Calculated properties

HSE06 run on alpha-quartz SiO2 (space group P3221, trigonal), Pt_Si center, charge +1, spin 1/2, about C2 symmetry, nucleus: Si with 4 O at 1.59 to 1.68 Å, 3.15 Å from the atom with the most spin, mean of 2 alike (remark: the ground state is unsure) finished: spin density integrated over the atom's Voronoi cell = -0.001 electrons, integrated s spin density inside the atomic PAW sphere = -0.001 electrons, p-orbital spin population in the atom's PAW sphere = -0.002 electrons
PBEsol (partly with r2SCAN force constants) + T-matrix and Boltzmann transport run on zinc-blende AlAs (space group F-43m, cubic), H_i center, net charge +1 per defect, number density 1 x 10^20/cm^3, scattering by free charge carriers excluded (remark: the same calculation in r2SCAN missed its lab check on dopants that give free carriers; the defect's scattering is probably a little low; rough, as an atom is too loosely held to be harmonic) finished: lattice thermal conductivity κL at 300 K for a boundary mean free path of 20 nm = 6.30 W m-1 K-1, lattice thermal conductivity κL at 300 K for a boundary mean free path of 100 nm = 12.4 W m-1 K-1, lattice thermal conductivity κL at 300 K for a boundary mean free path of 1000 nm = 18.0 W m-1 K-1
r²SCAN run on amorphous InGaZnO4 (a-InGaZnO4), O atom (bonded to 2 In and 2 Zn; 3.58 Å from the defect) at an O vacancy (charge 0; the missing O was bonded to 2 Ga and 2 Zn; nearest metals Ga at 1.4 Å, Zn at 1.6 Å, Zn at 2.3 Å, Ga at 2.4 Å and Zn at 3.5 Å) (remark: such values missed their lab check; a learned potential made the glass; the sign means little, as η is near 1) finished: oxygen-17 quadrupolar coupling C_Q = -0.87 MHz, quadrupolar asymmetry = 0.98
transition-state theory on optB88-vdW//r2SCAN+rVV10 run on amorphous Si3N4, surface groups: 4.3 NH2/nm² + 4.3 NH/nm², reaction Mo(CO)6 → Mo(CO)5* + CO at a full inhibitor layer of benzotriazole (bound by benzotriazole + NH2* → C6H4N3* + NH3; 3.4 per nm²), less one molecule per cell,, supercell area 1.16 nm², p_gas = 10 Pa (remark: not checked against measurements; its edge-sharing tetrahedra may be unusually reactive; one patch of a glass that a learned potential made; the slab has a lower form; with estimated vibrations) finished: log10 of the forward rate constant from the adsorbed state (s⁻¹) at 250 °C = -2.7
LAK on r2SCAN geometries run on amorphous multicomponent oxide with In, Ga and Zn cations in a mole ratio of 1:2:1, O atom (bonded to 1 In and 2 Ga; 3.45 Å from the defect) at interstitial H (charge +1; as a hydroxyl; nearest metals Zn at 2.5 Å, Zn at 2.5 Å, Zn at 2.5 Å, Ga at 3.2 Å and Ga at 3.2 Å) (remark: such values missed their lab check; a learned potential made the glass) finished: oxygen-17 quadrupolar coupling C_Q = 6.05 MHz
r2SCAN ΔSCF run on zinc-blende InP, Si_P center, charge -1, atom: P with 4 In at 2.54 to 2.58 Å, 4.2 Å from the defect (remark: such values missed their lab check, which had only other elements; one k-point can split like atoms by about 0.3 eV) finished: P 2p binding energy shift with respect to the pristine bulk = -0.29 eV, initial-state P 2p binding-energy shift with respect to the pristine crystal = -0.29 eV, final-state term of the P 2p CLS (referenced to the defect-free bulk) = 0.00 eV
ωB97M-V//ωB97X-D3(BJ) run on gas-phase dissociation disilazane⁺ → NSi2H6⁺ (rearranged) + H (remark: not checked against measurements) finished: energy change on dissociation at 0 K = 1.14 eV
BEEF-vdW on rescaled rev-vdW-DF2 geometries run on oxygen interstitial in the subsurface region of Ru(0001), weakest-bound O at 5.2 atoms/nm² (3/cell), most stable subsurface site at depth ≤ 2.15 Å, others still adsorbed (remark: the same calculation in rev-vdW-DF2 missed its lab check on pure metals) finished: energy with respect to surface-adsorbed O = 3.07 eV
r2SCAN + T-matrix and Boltzmann transport run on zinc-blende AlP (space group F-43m), W on Al's site, charge +1, 2 unpaired electrons, no free-carrier scattering, 1e20 defects/cm³ (remark: this method missed its lab check on dopants that give free carriers; the defect's scattering is probably a little low; leaves out scattering by the defect's spin or reorientation) finished: lattice thermal conductivity κL at 300 K for a boundary mean free path of 20 nm = 10.4 W m-1 K-1, lattice thermal conductivity κL at 300 K for a boundary mean free path of 100 nm = 19.0 W m-1 K-1, lattice thermal conductivity κL at 300 K for a boundary mean free path of 1000 nm = 27.0 W m-1 K-1
r2SCAN+rVV10 run on initially clean monoclinic HfO2(-111) with 3.1 HF per nm² adsorbed, 1.31 nm² surface cell (remark: a rebuilt layer, which a real surface needn't reach; from a provisional projection) finished: baseline mean ICOHP per surviving Hf–O back bond, prior to modification, surface Hf that goes on to bond 1 added F = -4.84 eV, mean ICOHP of the intact Hf–O back bonds after modification, for surface Hf bonded to 1 added F = -4.33 eV
rev-vdW-DF2 run on reaction Ni(Me-amd)* → Ni* + Me-amd* on Ni(111), Me-amd: N,N'-dimethylacetamidinate (remark: this method missed its lab check) finished: activation energy (Ea) relative to the adsorbed reactant state = 0.41 eV
r²SCAN run on cubic diamond (C), B_C center finished: no. of unpaired electrons for defect charge 0 = 1, no. of unpaired electrons for defect charge -1 = 0.0, μ_B in the PAW sphere at defect charge state q = 0 = 0.03 μB